compound  case  functional  remark  result
gaseous ZnMe(OMe)  name: methoxo(methyl)zinc  G0W0@ωB97X-D3(BJ)//ωB97X-D3(BJ)  not checked against measurements  binding energy of occupied level 2 (counted from the highest, with levels of like energy grouped) 10.0 eV; binding energy of occupied level 3 (counted from the highest, with levels of like energy grouped) 11.1 eV; binding energy of occupied level 4 (counted from the highest, with levels of like energy grouped) 13.8 eV; binding energy of occupied level 5 (counted from the highest, with levels of like energy grouped) 14.0 eV; binding energy of occupied level 6 (counted from the highest, with levels of like energy grouped) 14.2 eV; binding energy of occupied level 7 (counted from the highest, with levels of like energy grouped) 14.9 eV
non-crystalline Ga-Zn oxide of metal composition Ga:Zn = 1:2  Ga atom (bonded to 4 O; 3.79 Å from the defect) at an O vacancy (charge +2; the missing O was bonded to 1 Ga and 2 Zn; nearest metals Zn at 1.7 Å, Ga at 2.6 Å, Zn at 3.1 Å, Zn at 3.2 Å and Ga at 3.3 Å)  DFT (r2SCAN)  such values missed their lab check; a learned potential made the glass  quadrupole coupling C_Q of ⁷¹Ga -9.1 MHz; field-gradient asymmetry η 0.59